Simulation summary

Compound	Space group	Theory	Second-order elastic constant C$_{44}$ [GPa]	Poisson's ratio (Voigt–Reuss–Hill average)	Polycrystalline longitudinal sound velocity [km/s]	Aggregate shear-wave velocity V$_S$ [km/s]	Elastic Debye temperature θ$_D$ [K]
Mo$_3$Rh$_2$Pt	P3m1	SevenNet-l3i5 (machine-learned potential)	61.53	0.392	5.026	2.120	287.7